Si2CGe (Pmn21, orthorhombic) by MACE-MPA-0 (machine-learned potential) → average volume per atom 15.5 Å3/atom
TiNbO4 (I-4m2, tetragonal) by WC → magnetic moment 0.09 μB per atom
Mg3SSe2 (Imm2, orthorhombic), In on the Mg site (In_Mg) (next to 1 S and 3 Se), 1-in-15 replacement by DFT-HSE06 (remark: doubtful) → total magnetic moment per cell 1 μB
Cd2ZnTe3 (P3m1), neutral Cd vacancy (site 2 of 2), 24-atom cell by DFT-PBE → mean outward relaxation of the nearest neighbours around the defect -0.234 angstrom, displacement d_max of the most displaced host atom 0.242 angstrom
HfTiGeSi3, slab cut parallel to the (100) plane, thickness: approx. 9 Å, indexing: ordered cell, substitution: Sn for outermost Ge by DFT (LDA) → work function Φ 4.30 eV
TaWS4 (P-6m2, hexagonal), neutral missing S atom (v_S) (next to 3 Ta), simulation box of 24 atoms by rev-vdW-DF2 → mean density of states in a window of roughly ±0.4 eV centred on EF 0.243 states/eV per atom
MgCdAl2In2S8 (Imm2, orthorhombic) by DFT-r2SCAN → formation energy per atom -1.08 eV/atom
TiTaGe2Si2 (F222, orthorhombic) by DFT-r2SCAN → unit cell dimension a 4.900 angstrom, lattice parameter b 8.505 angstrom, c 8.680 angstrom, crystal density 7.899 g/cc, avg. NN distance rNN 2.573 angstrom, mean separation ⟨d⟩ between tantalum and its 10 closest neighbors 2.749 angstrom
KRb3Bi8 (P-4m2) by DFT-PBEsol → average volume per atom 35.8 Å3/atom
SnGe (P3m1, trigonal), neutral missing Ge atom (v_Ge) (site 2 of 3), simulation box of 24 atoms by RPBE (remark: doubtful) → mean density of states in a window of roughly ±0.4 eV centred on EF 0.302 states/eV per atom
CaPdBr6 (R-3, rhombohedral), Ir on the Pd site (Ir_Pd), 1-in-4 replacement by DFT-HSE06 (remark: doubtful) → computed largest spacing between adjacent energy levels near the Fermi level 0.900 eV
Cu2O (Pn-3m, cubic), (111) surface plane, t_film = 7.5 Å by PBE+U → electron affinity (EA) 4.17 eV [observed: Cu2O (cuprite, Pn-3m): electron affinity 3.1 eV (300 K, approximate value)]
beta-HfNI, 2D sheet, number of layers: 2 by DFT-r2SCAN → valence band maximum below the vacuum level 5.24 eV
Zn3InGaO6 (R3m, rhombohedral), F on the O site (F_O) (site 5 of 6), 5.56% F doping by DFT-PBEsol → unit cell dimension a 3.315 angstrom, c 41.42 angstrom, average bond length at the dopant site (4 nearest neighbors) 2.294 angstrom, per-atom volume change ΔV/V0 1.791 %
SnGe2S6 (C2, monoclinic) by DFT-PBEsol → average volume per atom 23.9 Å3/atom
ReSTe (P63mc, hexagonal), 2D sheet, number of layers: 2 by PBE+rVV10L → mean density of states in a window of roughly ±0.2 eV centred on EF 0.837 states/eV per atom